Computed values

| formula | system | method | remark | result |
|---|---|---|---|---|
| rutile TiO2 with 2 In for Ti and 1 Mo for Ti in 8 formula units | lowest arrangement found, stress-free, space group Imm2, the ideal rutile cell's axes a ≤ b | GGA-PBEsol | not checked against measurements; undoped rutile TiO2 comes out much too soft; includes local shifts around the defects | mean polar displacement Δ_Ti along a 0.052 Å; average Ti polar off-centering along b 0.052 Å; average polar displacement of Ti along c 0.000 Å |
| 4-formula-unit SrTiO3 perovskite supercell with 1 Hf substituted for Ti | biaxially strained (110) film, ε = -2%, space group P1, pseudo-cubic frame with a ≤ b | DFT-LDA | not checked against measurements; for one orientation of the dopants; omits the quantum motion that keeps real SrTiO3 non-polar; includes local shifts around the defects | mean polar displacement Δ_Ti along a 0.041 Å; average Ti polar off-centering along b 0.034 Å; average polar displacement of Ti along c 0.001 Å |
| perovskite-phase BaTiO3 | (001) epitaxial film at a biaxial misfit strain of -1%, P4mm phase, pseudocubic axes chosen so that a ≤ b | DFT-LDA | not checked against measurements; functionals give different space groups | mean polar displacement Δ_Ti along a 0.000 Å; average Ti polar off-centering along b 0.000 Å; average polar displacement of Ti along c 0.131 Å |
| rutile-type TiO2 with 1 La and 1 Ta substituted on the Ti sublattice per 8-formula-unit cell | lowest-energy configuration in the search, zero-stress geometry, symmetry P1, a ≤ b along the parent rutile axes | DFT-LDA | not checked against measurements; the rutile cell is partly reconstructed; undoped rutile TiO2 comes out much too soft; includes local shifts around the defects | mean polar displacement Δ_Ti along a 0.085 Å; average Ti polar off-centering along b 0.093 Å; average polar displacement of Ti along c 0.036 Å |
| Hf-substituted anatase TiO2 (5 Hf on Ti sites per 8 formula units) | one quasirandom arrangement, vanishing stress tensor, sp. gr. P2, ideal anatase crystal axes labeled so that a ≤ b | r2SCAN+rVV10 | not checked against measurements; includes local shifts around the defects | mean polar displacement Δ_Ti along a 0.002 Å; average Ti polar off-centering along b 0.002 Å; average polar displacement of Ti along c 0.000 Å; P_ionic from formal oxidation states 0.0 μC cm⁻² |
| 8-formula-unit SrTiO3 perovskite supercell with 4 Ca substituted for Sr | single SQS, (110) film under -2% biaxial strain, space group Pm, pseudocubic axes a ≤ b | GGA-PBEsol | not checked against measurements; the perovskite cell's tilts and polarity may come from its cation order; for one orientation of the dopants; omits the quantum motion that keeps real SrTiO3 non-polar; includes local shifts around the defects | mean polar displacement Δ_Ti along a 0.028 Å; average Ti polar off-centering along b 0.141 Å; average polar displacement of Ti along c 0.000 Å |
| perovskite-phase CaTiO3 | film orientation: (001), biaxial strain: -1%, SG: Pm, axes: pseudocubic, a ≤ b | GGA-PBEsol | not checked against measurements; functionals disagree on whether it's polar | mean polar displacement Δ_Ti along a 0.003 Å; average Ti polar off-centering along b 0.000 Å; average polar displacement of Ti along c 0.063 Å |
| perovskite-phase SrTiO3 | film orientation: (001), in-plane lattice: clamped to CaRuO3, space group: I4cm, axes: pseudocubic with a ≤ b | DFT-LDA | not checked against measurements; omits the quantum motion that keeps real SrTiO3 non-polar | mean polar displacement Δ_Ti along a 0.000 Å; average Ti polar off-centering along b 0.000 Å; average polar displacement of Ti along c 0.083 Å |